Calculations on Te-site S in Sb2Se2Te (R-3m, No. 166) (1 in every 7 substituted) with HSE06+D3(BJ) (remark: doubtful: it includes the strain energy of another functional's geometry) yield a substitution energy of -0.21 eV.

Calculations on Zr-site Bi (site 2 of 3) in Zr3S2Te4 (P3m1, No. 156) (1 in every 12 substituted) with rVV10 yield a density of states within about 0.4 eV of the Fermi energy of 0.296 states/eV per atom.